{"formula": "Ti4CdAg", "sg": "Pmmn", "xc": "AM05", "remark": "doubtful: it includes the strain energy of another functional's geometry", "enthalpy of formation [eV atom⁻¹]": -0.08}
{"formula": "In₂Pd₂Au", "sg": "I4mm", "xc": "optB88-vdW", "remark": "doubtful: it includes the strain energy of another functional's geometry", "enthalpy of formation [eV atom⁻¹]": -0.18}
{"formula": "Sc₂GeTe", "sg": "P3m1", "xc": "OFR2", "enthalpy of formation [eV atom⁻¹]": -1.01}
{"formula": "Mg₂Au₂Ca₃Sb₄", "sg": "P3̄m1", "xc": "DFT (PBEsol)", "enthalpy of formation [eV atom⁻¹]": -0.77}
{"formula": "Hf2Pt2S3Se5", "sg": "P3m1", "xc": "rev-vdW-DF2", "enthalpy of formation [eV atom⁻¹]": -0.96}
{"formula": "SbB₃N₂P₂", "sg": "P3m1", "xc": "MACE-MPA-0 (machine-learned potential)", "remark": "doubtful: it relaxed to a cell whose proportions differ from the given one's by over 8%", "enthalpy of formation [eV atom⁻¹]": -0.03}
{"formula": "Cd₄GeSTe₄", "sg": "I4mm", "xc": "DFT (PBEsol)", "enthalpy of formation [eV atom⁻¹]": -0.26}
{"formula": "Sn4S5Se2Te", "sg": "P3m1", "xc": "rev-vdW-DF2", "enthalpy of formation [eV atom⁻¹]": -0.39}